We ran r²SCAN on Sr2FeO2F2 in No. 139 (remark: without LO-TO splitting) and found that its top optical phonon is 480 cm⁻¹.